Calculated properties

We ran r2SCAN meta-GGA on the (101) surface of PdPb2 (I4/mcm) (8.9 Å film) and found that its workfunction is 3.99 eV.
We ran BLYP on the (001) surface of TiNiGe (Pnma) (14.1 Å film) and found that its workfunction is 3.56 eV.